First-principles data

| crystal | symmetry | case | theory | remark | result |
|---|---|---|---|---|---|
| Ir(111)-(2×2) with 0.25 ML of O in fcc sites | - | C atom (bonded to H, 2 C and Zr; one of 5 alike) of intact adsorbed ZrCp(NMe2)3, adsorbed at an areal density of 0.98/nm² | r2SCAN on r2SCAN+rVV10 geometries | - | Bader effective charge of carbon in the ground state -0.20 e; net Bader charge of the core-ionized carbon atom, core-hole charge included -1.29 e; adsorbate Bader electron gain in the core-hole state (overstates charge transfer) 0.60; CLS_max − CLS_min for C 1s over like atoms (initial state) 0.17 eV |
| gaseous TaF3Cl2 | - | name: dichlorotrifluorotantalum | PBE0-D3(BJ)//ωB97X-D3(BJ) | not checked against measurements | vertical IP 12.29 eV; adiabatic ionisation potential (AIP) 10.78 eV; vertical EA 1.17 eV; adiabatic electron affinity 1.87 eV; E(neutral) − E(anion) at the anion's equilibrium geometry 2.51 eV |
| O-vacancy defect in a-In-Ga-Zn-O of metal composition In:Ga:Zn = 2:1:1 (atomic) | - | sample #6, 171 atoms | HISS + transition-state theory with r2SCAN prefactors | a learned potential made the glass; not checked against measurements | diffusion activation energy of the defect (charge state +2, 100–400 °C) 1.29 eV; log10 of the frequency factor D$_{0}$ for diffusion in cm²/s, charge +2, 100–400 °C -2.2 |
| monoclinic HfO2 | P21/c | F on O's site next to a vacancy of O, charge -2, spin 1/2, on the O site with 4 Hf at a mean 2.20 Å and the O site with 3 Hf at a mean 2.08 Å, about C1 symmetry, nucleus: O with 3 Hf at 2.02 to 2.11 Å, 3.63 Å from the atom with the most spin | HSE06 | - | ¹⁷O principal hyperfine coupling constant (smallest in magnitude) -5.45 MHz; ¹⁷O HFC principal value A$_{ii}$ (second largest in magnitude) -5.48 MHz; ¹⁷O principal hyperfine coupling constant (largest in magnitude) -11.3 MHz; core contribution to the ¹⁷O Fermi contact term 1.13 MHz |
| gas-phase reaction Mg(OEt)2 + NH3 → Mg(NH2)(OEt) + EtOH | - | - | PBE0-D3(BJ) | not checked against measurements | ΔH_298K for the reaction 57.8 kJ mol⁻¹; entropy change of the reaction at 298 K and 1 bar 30 J/(mol K) |
| amorphous multicomponent oxide with In, Ga and Zn cations in a mole ratio of 1:1:2 | - | O atom (neighbours Zn at 1.95 Å (which has 4 O), Zn at 1.98 Å (5 O), In at 2.16 Å (6 O), Zn at 2.17 Å (5 O); H at 2.28 Å; 2.28 Å from the defect) at interstitial H (charge 0; as H on metal; nearest metals Zn at 1.7 Å, Zn at 2.3 Å, In at 2.7 Å, Ga at 2.7 Å and Zn at 3.0 Å) | HSE06 on r2SCAN geometries | a learned potential made the glass; this form is never the stable one in HSE06 | s contribution to the local spin moment in the PAW sphere 0.006 electrons; p contribution to the atom's net spin in its projector augmented-wave (PAW) sphere 0.153 electrons |
| gas-phase dissociative electron attachment e⁻ + SiPh → Si + Ph⁻ | - | - | r2SCAN-D4//ωB97X-D3(BJ) | not checked against measurements | 0 K thermochemical threshold energy 2.53 eV |
| Si3N4 on the polar faces of GaN | - | N vacancy (charge -1; 1.5 Å into the amorphous Si3N4 from the interface at the Ga face (0001) of GaN; nearest its centre are H at 1.2 Å, Si at 1.5 Å and Si at 1.8 Å) in a stack | PBEsol on HSE06 geometries | atoms' shifts narrowly missed their lab check; one small model of the interface; a bond of the stack has broken | initial-state Si 2p BE with the defect minus that without it, for one atom 1.5 Å from the defect center -0.25 eV; initial-state Si 2p BE with the defect minus that without it, for one atom 1.8 Å from the defect center -0.94 eV; initial-state Ga 2p BE with the defect minus that without it, for one atom 2.3 Å from the defect center -0.65 eV; initial-state N 1s BE with the defect minus that without it, for one atom 2.5 Å from the defect center -0.22 eV; change in N 1s binding energy on introducing the defect (initial-state model, single atom, lower in value of 2 kinds of site 2.7 Å from the defect centre) -1.67 eV; initial-state N 1s core-level shift (CLS) in binding energy due to the defect for a single atom at 2.7 Å from its centre (higher in value of 2 inequivalent sites there) -0.21 eV |
| gaseous ScCl2Br | - | name: bromodichloroscandium | r2SCAN-D4//ωB97X-D3(BJ) | not checked against measurements | vertical IP 10.53 eV; adiabatic ionisation potential (AIP) 10.25 eV; vertical EA 1.67 eV; adiabatic electron affinity 1.89 eV; E(neutral) − E(anion) at the anion's equilibrium geometry 2.13 eV |
| Ta3N5 | Cmcm | interstitial Ti | r2SCAN with HSE06 band edges | a lower state may be missing; less sure for a partly filled d or f shell; a charge may not be stable | (+4/+3) CTL above the VBM 1.51 eV; (+4/+3) CTL below the CBM 0.76 eV; (+3/+2) CTL above the VBM 1.66 eV; (+3/+2) CTL below the CBM 0.61 eV; (+2/+1) CTL above the VBM 2.18 eV; (+2/+1) CTL below the CBM 0.09 eV |
| gas-phase reaction [AlH3]2 → 2 AlH3 | - | - | a collision-limit estimate on ωB97M(2)//PBE0-D3(BJ) | not checked against measurements | common logarithm of an upper bound on the high-pressure-limit rate constant in s⁻¹ at 200 °C 1.3; common logarithm of an upper bound on the high-pressure-limit rate constant in s⁻¹ at 300 °C 3.9; common logarithm of an upper bound on the high-pressure-limit rate constant in s⁻¹ at 400 °C 5.8 |
| Cu | Fm$\bar{3}$m | Ru-P complex formed by replacing two Cu atoms with one Ru and one P, supercell of 108 sites, pair distance 2.33 Å, ideal sites 2.53 Å apart, 4 shared host neighbours | r2SCAN | - | relaxation volume change ΔV$_{rel}$ on pairing -0.1 Å³; largest shift in position of any host atom 0.10 Å; Bader charge on Ru -0.21 e; minimum Ru-Cu distance 2.56 Å; displacement of Ru from the ideal lattice site 0.13 Å; Bader charge on P -0.46 e |
| *CHOH → *CH + *OH on the Si-terminated (10$\bar{1}$2) facet of NbSi$_{2}$ | - | - | optB88-vdW//rev-vdW-DF2 | not checked against measurements; the surface itself rearranges | ΔE$_{rxn}$ (species adsorbed separately) -1.91 eV |
| a-SiOC (9 at.% C, H-free, Si$_{42}$C$_{10}$O$_{64}$ supercell) | - | reaction Si-C + HF → Si-F + H-C of one molecule with one Si-C bond, at one 1.97 Å bond picked for a low transition state, with the attacked Si bonded to 2 O and 2 C, and the leaving C to 4 Si at angles of 84°, 104° and 129° to the bond, in the product | r2SCAN+rVV10 | the glass is a bond-switching model | Bader atomic charge Q of the attacked silicon centre 3.12 e; AIM charge on the departing carbon atom -2.21 e; q$_{Bader}$(F of the molecule) -0.85 e; q$_{Bader}$(transferred H) 0.16 e |
| bare p(2×2) buckled-dimer (100) surface of silicon modified by adding 1.7 HCl per square nanometer | - | recoil ejection of Cl from the surface, outermost Cl atom with 1 Cl-Si bond to the surface, recoil along the outward surface normal, 1.18 nm² cell, 0 K | r2SCAN+rVV10 on r2SCAN geometries | the same calculation in r2SCAN missed its lab check on differences between elements' cohesive energies | energy cost of removing a neutral chlorine atom with all atomic positions fixed 4.21 eV |
| amorphous InGaZnO$_{4}$ quenched at 270 K/ps | - | O atom (bonded to 3 Ga; 3.75 Å from the defect) at interstitial H (charge -1; as a hydroxyl; nearest metals In at 2.5 Å, In at 2.5 Å, In at 2.8 Å, Zn at 2.8 Å and In at 3.0 Å) | HSE06 on r2SCAN geometries | such values missed their lab check; a learned potential made the glass; metals trap two of the electrons, and in HSE06 such forms are almost never as stable as charge +1 | ¹⁷O C_Q 6.67 MHz |
| Re(0001) whose terrace holds 3.8 O atoms per nm² | - | etch step *ReO + *O → ReO2(g) (the Re is an adatom, and takes O from the terrace), 1.05 nm^2 surface supercell | rev-vdW-DF2//r2SCAN+rVV10 | not checked against measurements; the open-shell product is less sure | overall activation barrier including product desorption (maximum energy increase from any state to a subsequent one) 5.60 eV |
| dissociation of VOF$_{2}$ into VF$_{2}$ and O in the gas phase | - | - | B2GP-PLYP-D3(BJ)//ωB97X-D3(BJ) | not checked against measurements | bond cleavage energy at 0 K 6.08 eV |
| gas-phase reaction GeMe3(NHEt) → GeHMe3 + HN=CHMe | - | - | transition-state theory on PBE0-D3(BJ) | not checked against measurements | log10(k∞/s⁻¹) at 200 °C -20.0; log10(k∞/s⁻¹) at 300 °C -14.3; log10(k∞/s⁻¹) at 400 °C -10.2 |
| octafluorocyclobutane adsorbed on hydroxylated α-Al2O3(0001), with 15.3 bridging OH per nm² | - | coverage 0.73 per nm², intact | rev-vdW-DF2//r2SCAN+rVV10 | not checked against measurements | energy of adsorption, negative when adsorption is favorable -0.34 eV |
| CaAuSn | Imm2 | structure optimized with r2SCAN, axes chosen so that c > b > a | r2SCAN + Boltzmann transport with a constant mean free path | not checked against measurements | three-axis average of the transverse orbital MR at a field-mean free path product of 100 T nm 1.1 %; three-axis average of the transverse orbital MR at a field-mean free path product of 1000 T nm 33 %; ordinary (orbital) longitudinal magnetoresistance averaged over three axes at a field–mean-free-path product of 100 T nm 0.32 %; ordinary (orbital) longitudinal magnetoresistance averaged over three axes at a field–mean-free-path product of 1000 T nm 6.0 % |
| H_i in a-In-Ga-Zn-O (In:Ga:Zn = 1:2:1) | - | - | DD-PBE0 | a learned potential made the glass; not checked against measurements; leaves out levels buried in the valence band; some of its traps are shallow in r2SCAN, and may ionise in a larger cell | standard deviation over sites of the filled Kohn-Sham defect level (charge -1, as a hydroxyl beside two trapped electrons) 0.56 eV |
| reaction PH* → H* + P* on Ni/Si-terminated NiSi(010) (axes b < a < c) | - | - | rev-vdW-DF2 | this method missed its lab check | reaction barrier measured from the adsorbed reactant 0.14 eV |
| the reaction CH3NH2* → CH2NH2* + H* on Al-terminated Al3Ti(110) | - | - | harmonic transition-state theory on rev-vdW-DF2 | this method missed its lab check on barriers | log10 of the forward rate constant in s⁻¹ at 200 °C -3.7; log10 of the forward rate constant in s⁻¹ at 300 °C -0.9; log10 of the forward rate constant in s⁻¹ at 400 °C 1.1; log10 of the reaction probability per incident gas molecule at 300 °C -8.8 |
| amorphous Si$_{3}$N$_{4}$ with 4.3×10¹⁴ cm⁻² NH$_{2}$ and 4.3×10¹⁴ cm⁻² NH | - | reaction [C2H3O2]* + MoO2Cl2 → Cl* + [C2H3O2]MoO2Cl at a full inhibitor layer of acetic acid (bound by AcOH + NH2* → C2H3O2* + NH3; 4.3 per nm²), simulation cell cross-section 1.16 nm² | ωB97M-V//r2SCAN+rVV10 | not checked against measurements; its edge-sharing tetrahedra may be unusually reactive; one patch of a glass that a learned potential made; the slab has a lower form | E(separated products) − E(separated reactants) 0.45 eV |
| electron-impact dissociative attachment of SF$_{4}$Br gas forming SF$_{4}$ and Br⁻ | - | - | PBE0-D3(BJ)//ωB97X-D3(BJ) | not checked against measurements; a species has a lower, rearranged form; the neutral has a lower form | 0 K thermochemical threshold energy -3.78 eV |
| Al3Sc | Pm-3m | free-standing 0.61 nm thick (100) film, 3 atomic layers, both faces Al-terminated, 300 K, current along [010] | r2SCAN | not checked against measurements | Sharvin conductance per unit width with E$_{F}$ shifted by -0.2 eV 8.18 G₀/nm; Sharvin conductance per unit width with E$_{F}$ shifted by -0.1 eV 6.93 G₀/nm; Sharvin conductance per unit width with E$_{F}$ shifted by +0.1 eV 4.29 G₀/nm; Sharvin conductance per unit width with E$_{F}$ shifted by +0.2 eV 3.99 G₀/nm |
| amorphous multicomponent oxide with In, Ga and Zn cations in a mole ratio of 4:1:1 | - | In atom (bonded to 6 O; 2.68 Å from the defect) at an O vacancy holding two H (charge +2; as one H on metal and a hydroxyl; the missing O was bonded to 4 In; nearest metals In at 2.1 Å, In at 2.2 Å, In at 2.3 Å, In at 2.7 Å and In at 3.6 Å) | HSE06 on r2SCAN geometries | such values missed their lab check, which had only other elements; a learned potential made the glass; includes a lasting rearrangement of the glass | ¹¹⁵In C_Q -191 MHz |
| P21/c monoclinic phase of ZrO$_{2}$ with Al dopants at 6.25% of cation sites and charge-neutralizing O vacancies at 1.56% of sites | - | film constrained in plane to the (001) net of the polar phase, biaxially strained by 0%, own lowest-energy orientation, alloy modeled by one Zr$_{30}$Al$_{2}$O$_{63}$ SQS | HSE06 on r2SCAN+rVV10 geometries | not checked against measurements | energy referenced to the polar Pca21 film -43.5 meV per formula unit |
| one N atom replacing one O atom in amorphous In-Ga-Zn oxide (In:Ga:Zn atomic ratio 1:3:2) | - | mean over 3 sites with 3 Ga around the defect's anion, Fermi level at the conduction band minimum, against ½N2 and ½O2 | HSE06 | a learned potential made the glass; not checked against measurements, and a related check on crystals missed; a single hole may be bound too weakly | E^f (q = 0) 4.69 eV |
| amorphous In-Ga-Zn oxide (In:Ga:Zn = 4:2:3) | - | In atom (with a share of the trapped electrons; neighbours O at 2.13, 2.15, 2.16 and 2.37 Å; nearest metal Zn at 2.78 Å; 2.76 Å from the defect) at an O vacancy holding one H (charge -1; as H on metal; the missing O was bonded to 2 In and 2 Zn; nearest metals In at 2.1 Å, Zn at 2.2 Å, Zn at 2.3 Å, In at 2.4 Å and In at 2.8 Å) | HSE06 ΔSCF on r2SCAN geometries | not checked against measurements; a learned potential made the glass; it may ionize in a larger cell; metals trap two of the electrons, and in HSE06 such forms are almost never as stable as charge +1; without the cell's charged background, about 0.2 eV higher per unit of positive charge | In 3d chemical shift in binding energy, referenced to the average of all In sites in the defect-free film -1.13 eV |
| reaction RhCp(CO)2* + O* → RhCp(CO)* + CO2* on Rh(111) | - | - | rev-vdW-DF2 | this method puts whole depositions too far uphill | ΔE$_{rxn}$ (species adsorbed separately) 0.34 eV |